Computed values

Task: estimate the PBEsol+DMFT result for the Rh-Ni compound Rh4Ni3 (#8).
Answer: largest lasting moment of a d shell in the paramagnet 0.280 μB, largest instantaneous moment of a d shell 1.298 μB and mass enhancement of the quasiparticles 1.625

Q: What does PBEsol+DMFT give for Hf2Fe7 (C2/m)?
A: The largest lasting moment of a d shell in the paramagnet is 1.522 μB, the largest instantaneous moment of a d shell is 2.252 μB and the mass enhancement of the quasiparticles is 2.949.

Q: What does PBEsol+DMFT give for the Ti-V-Fe-Co compound TiVFeCo (#216) (-1.6% (001) biaxial strain)?
A: The largest lasting moment of a d shell in the paramagnet is 0.659 μB, the largest instantaneous moment of a d shell is 1.939 μB and the mass enhancement of the quasiparticles is 1.885.

Q: What does PBEsol+DMFT give for the Rh-Co-Ag-Cu compound RhCo3Ag3Cu (#115) (-1.5% (110) biaxial strain)?
A: The largest lasting moment of a d shell in the paramagnet is 1.670 μB and the largest instantaneous moment of a d shell is 1.878 μB.

Task: estimate the PBEsol+DMFT result for CrPt6Sb (chromium platinum antimonide) (#123).
Answer: largest lasting moment of a d shell in the paramagnet 3.841 μB and largest instantaneous moment of a d shell 4.008 μB

Task: estimate the PBEsol+DMFT result for the Cr-Rh-Pt-Pd compound CrRhPtPd (#99) ((100)-plane biaxial strain: +3%, cell clamped out of plane).
Answer: largest lasting moment of a d shell in the paramagnet 2.363 μB and largest instantaneous moment of a d shell 3.016 μB

Task: estimate the PBEsol+DMFT result for Ba2FePbO6 (barium iron lead oxide) (#123).
Answer: largest lasting moment of a d shell in the paramagnet 3.768 μB and largest instantaneous moment of a d shell 3.921 μB

Task: estimate the PBEsol+DMFT result for Cu3AgO4 (copper silver oxide) (#65).
Answer: largest lasting moment of a d shell in the paramagnet 0.847 μB and largest instantaneous moment of a d shell 0.954 μB

Task: estimate the PBEsol+DMFT result for the Sc-Hf-Fe compound ScHf4Fe5 (#123).
Answer: largest lasting moment of a d shell in the paramagnet 0.133 μB, largest instantaneous moment of a d shell 1.629 μB and mass enhancement of the quasiparticles 1.261

Task: estimate the PBEsol+DMFT result for the Ir-Co compound Ir3Co4 (#71) (at a pressure of 3 GPa).
Answer: largest lasting moment of a d shell in the paramagnet 0.457 μB, largest instantaneous moment of a d shell 1.553 μB and mass enhancement of the quasiparticles 1.587

Task: estimate the PBEsol+DMFT result for D022 Ni3Nb (under uniaxial strain of -2% in the [001] direction).
Answer: largest lasting moment of a d shell in the paramagnet 0.090 μB, largest instantaneous moment of a d shell 1.743 μB and mass enhancement of the quasiparticles 1.266

Q: What does PBEsol+DMFT give for RhBaO6Br (#149)?
A: The largest lasting moment of a d shell in the paramagnet is 0.000 μB and the largest instantaneous moment of a d shell is 1.177 μB.

Task: estimate the PBEsol+DMFT result for wolframite-type nickel molybdate (under uniaxial strain of -0.8% in the [010] direction).
Answer: largest lasting moment of a d shell in the paramagnet 1.836 μB and largest instantaneous moment of a d shell 1.886 μB

Q: What does PBEsol+DMFT give for the Ta-Al-Co-Mo compound TaAlCo4Mo2 (#115)?
A: The largest lasting moment of a d shell in the paramagnet is 0.310 μB, the largest instantaneous moment of a d shell is 1.738 μB and the mass enhancement of the quasiparticles is 1.381.

Task: estimate the PBEsol+DMFT result for Co4CuSe8 (F-43m) (-1.2% uniaxial strain along [001]).
Answer: largest lasting moment of a d shell in the paramagnet 0.118 μB, largest instantaneous moment of a d shell 1.357 μB and mass enhancement of the quasiparticles 1.160

Q: What does PBEsol+DMFT give for Sc2NbB6 (scandium niobium boride) (#191)?
A: The largest lasting moment of a d shell in the paramagnet is 0.000 μB, the largest instantaneous moment of a d shell is 1.673 μB and the mass enhancement of the quasiparticles is 1.021.

Task: estimate the PBEsol+DMFT result for V4W (R-3m) (at 4.5 GPa).
Answer: largest lasting moment of a d shell in the paramagnet 0.303 μB, largest instantaneous moment of a d shell 1.892 μB and mass enhancement of the quasiparticles 1.274

Q: What does PBEsol+DMFT give for the Fe-Au-Ag compound FeAu5Ag2 (#139)?
A: The largest lasting moment of a d shell in the paramagnet is 2.753 μB and the largest instantaneous moment of a d shell is 2.843 μB.

Task: estimate the PBEsol+DMFT result for the Rh-Fe compound RhFe7 (#225) (fixed RhNi7 cell).
Answer: largest lasting moment of a d shell in the paramagnet 1.124 μB, largest instantaneous moment of a d shell 2.140 μB and mass enhancement of the quasiparticles 2.484

Task: estimate the PBEsol+DMFT result for ZrNiZnSi2 (zirconium nickel zinc silicide) (#119).
Answer: largest lasting moment of a d shell in the paramagnet 0.019 μB, largest instantaneous moment of a d shell 0.942 μB and mass enhancement of the quasiparticles 1.048

Q: What does PBEsol+DMFT give for Ga2Co2Ir2MnHf (#115)?
A: The largest lasting moment of a d shell in the paramagnet is 3.422 μB and the largest instantaneous moment of a d shell is 3.609 μB.

Task: estimate the PBEsol+DMFT result for silver chromium thiophosphate (#13) (remark: not the ground state).
Answer: largest lasting moment of a d shell in the paramagnet 3.144 μB and largest instantaneous moment of a d shell 3.351 μB

Task: estimate the PBEsol+DMFT result for the Cr-Sn compound CrSn3 (#139).
Answer: largest lasting moment of a d shell in the paramagnet 4.474 μB and largest instantaneous moment of a d shell 4.540 μB

Task: estimate the PBEsol+DMFT result for SrMoO3 (Imma) (+1.6% biaxial strain in the (001) plane).
Answer: largest lasting moment of a d shell in the paramagnet 0.539 μB, largest instantaneous moment of a d shell 1.780 μB and mass enhancement of the quasiparticles 1.558